DFT results

With r2SCAN meta-GGA, we obtain for W₂Ta₂Ge₃Si₅ [Pm] ([001] axis strained uniaxially by +1.2%) a density of states within about 0.4 eV of the Fermi level of 0.243 states/eV per atom, an energy relative to the unstrained cell of 2.568 meV/atom and a uniaxial stress, positive in tension of 4.837 GPa.

With GGA-PBEsol, we obtain for WTiO4 [P-421m] (+1.5% biaxial strain in the (001) plane) (remark: doubtful: the average over energy may be far from the value at the Fermi level itself, and can even change the other way) a density of states within about 0.4 eV of the Fermi level of 0.464 states/eV per atom.

With PBE+D3(BJ), we obtain for ZrW₃S₄Se₄ [P6̄m2] a density of states within about 0.4 eV of the Fermi level of 0.233 states/eV per atom.

With GGA-PBEsol, we obtain for lacunar spinel V4GaSe8 [F-43m] a density of states within about 0.4 eV of the Fermi level of 0.441 states/eV per atom, a spin polarisation near the Fermi level of -3.87 % and a largest spin moment on one atom of 1.237 μB.

Calculations on La₃Ti₂AlO₉ (lanthanum titanium aluminum oxide) [P4/mmm] (+2% biaxial strain parallel to (100)) with r2SCAN meta-GGA yield a density of states within about 0.4 eV of the Fermi level of 0.334 states/eV per atom, an energy relative to the unstrained cell of 11.24 meV/atom and a mean in-plane stress, positive in tension of 7.248 GPa.

Calculations on Sn₃TiS₄Te₄ [R3m] (-2.4% biaxial strain parallel to (0001)) with GGA-PBEsol yield a density of states within about 0.4 eV of the Fermi level of 0.441 states/eV per atom, an energy relative to the unstrained cell of 5.158 meV/atom and a mean in-plane stress, positive in tension of -0.875 GPa.

Calculations on TiPt₇Si₈ (titanium platinum silicide) [Pm] with r2SCAN meta-GGA yield a density of states within about 0.4 eV of the Fermi level of 0.346 states/eV per atom.

With GGA-PBE, we obtain for NiCuSn₂ intermetallic [P3̄m1] a density of states within about 0.4 eV of the Fermi level of 0.394 states/eV per atom.

With GGA-PBEsol, we obtain for WMoZn₁₂ intermetallic [R3̄m] (-1.5% biaxial strain parallel to (0001)) (remark: doubtful) a density of states within about 0.4 eV of the Fermi level of 0.371 states/eV per atom.

With r2SCAN meta-GGA, we obtain for HfMoCo2Si2 [Pmc21] a density of states within about 0.4 eV of the Fermi level of 0.512 states/eV per atom.

With GGA-PBE, we obtain for Pd₇Ge₂Si₂ [P3m1] (using the Ni₇Ge₂Si₂ cell parameters) a density of states within about 0.4 eV of the Fermi level of 0.327 states/eV per atom.

With GGA-PBEsol, we obtain for ZrNbGe₂O₈ [P4̄m2] (1.5 GPa) (remark: doubtful) a density of states within about 0.4 eV of the Fermi level of 0.174 states/eV per atom.

With TPSS, we obtain for Sn [P6/mmm] a density of states within about 0.4 eV of the Fermi level of 0.517 states/eV per atom.

Calculations on MnFe₄Ni₁₁ intermetallic [Cm] with AM05 yield a density of states within about 0.4 eV of the Fermi level of 1.051 states/eV per atom, a spin polarisation near the Fermi level of -46.67 % and a largest spin moment on one atom of 3.079 μB.

With PBE+SOC, we obtain for WSb₂ (tungsten antimonide) [C2/m] a density of states within about 0.4 eV of the Fermi level of 0.455 states/eV per atom.

Calculations on TaNbS₄ (tantalum niobium sulfide) [P3̄m1] with PBE+D3(BJ) (remark: doubtful) yield a density of states within about 0.4 eV of the Fermi level of 0.640 states/eV per atom.

With GGA-PBEsol, we obtain for Fe [I4/mmm] a density of states within about 0.4 eV of the Fermi level of 1.336 states/eV per atom and a largest spin moment on one atom of 1.631 μB. Experiment gives Fe (γ, Fm-3m) an ordered moment of 0.7 μB (for Fe, neutron diffraction).

With DFT-LDA, we obtain for Hf4Co7Ge6 [Im-3m] a density of states within about 0.4 eV of the Fermi level of 0.474 states/eV per atom.

Calculations on WAl5 [P6322] with r2SCAN meta-GGA yield a density of states within about 0.4 eV of the Fermi level of 0.165 states/eV per atom.

With GGA-PBEsol, we obtain for RuCoNi2Si8 [P2/m] (-3% biaxial strain in the (001) plane, other dimensions held) a density of states within about 0.4 eV of the Fermi level of 0.224 states/eV per atom.

With LAK, we obtain for WTa3Se2Te6 [P3m1] (remark: doubtful) a density of states within about 0.4 eV of the Fermi level of 0.559 states/eV per atom.

Calculations on HfZr₂Ta₅Si₄ (hafnium zirconium tantalum silicide) [Cmm2] with DFT-LDA yield a density of states within about 0.4 eV of the Fermi level of 0.578 states/eV per atom.

Calculations on TaNbC₂ (tantalum niobium carbide) [P6̄] with revPBE yield a density of states within about 0.4 eV of the Fermi level of 0.547 states/eV per atom.

With DFT-LDA, we obtain for Pt₄Ge₃Si₃ [Pm] a density of states within about 0.4 eV of the Fermi level of 0.248 states/eV per atom.

With r2SCAN meta-GGA, we obtain for Rb₄Au₇Sn₂ intermetallic [R3̄m] ([0001] axis strained uniaxially by -0.75%) a density of states within about 0.4 eV of the Fermi level of 0.250 states/eV per atom, an energy relative to the unstrained cell of 0.256 meV/atom and a uniaxial stress, positive in tension of -0.321 GPa.

Calculations on Ti₆Ni₇Ga₁₆ intermetallic [Fm3̄m] (6 GPa) with LAK yield a density of states within about 0.4 eV of the Fermi level of 0.372 states/eV per atom.

With GGA-PBE, we obtain for Ir₃Ni₃Cd₈ intermetallic [C2/m] (+1.6% biaxial strain parallel to (010)) a density of states within about 0.4 eV of the Fermi level of 0.769 states/eV per atom, an energy relative to the unstrained cell of 3.050 meV/atom and a mean in-plane stress, positive in tension of 1.877 GPa.

With GGA-PBEsol, we obtain for Hf6TaNbC8 [C2/m] (-4.5% biaxial strain in the (001) plane, other dimensions held) a density of states within about 0.4 eV of the Fermi level of 0.220 states/eV per atom, an energy relative to the unstrained cell of 116.3 meV/atom and a mean in-plane stress, positive in tension of -37.50 GPa.

Calculations on LiInC₁₂ (lithium indium carbide) [P6/mmm] with r2SCAN meta-GGA yield a density of states within about 0.4 eV of the Fermi level of 0.215 states/eV per atom.

Calculations on TiMo₃Te₈ (titanium molybdenum telluride) [P6̄m2] with DFT-LDA yield a density of states within about 0.4 eV of the Fermi level of 0.294 states/eV per atom.

With GGA-PBE, we obtain for Ba₃TaTi₂O₉ (barium tantalum titanium oxide) [P4/mmm] ([110] axis strained uniaxially by -3%) (remark: doubtful) a density of states within about 0.4 eV of the Fermi level of 0.193 states/eV per atom.

Calculations on CoCuTe₄ (cobalt copper telluride) [P2₁/c] with GGA-PBE yield a density of states within about 0.4 eV of the Fermi level of 0.412 states/eV per atom.